Simulation summary

## amorphous InGaZnO4, O atom (bonded to 2 In and 2 Zn; 2.98 Å from the defect) at interstitial H (charge -1; as H on metal; nearest metals In at 1.9 Å, Zn at 2.1 Å, Ga at 2.1 Å, Zn at 2.3 Å and In at 3.1 Å)
HSE06 on r²SCAN geometries results
remark: such values missed their lab check; a learned potential made the glass; usually not the lowest form at this charge
C_Q(¹⁷O): 1.99 MHz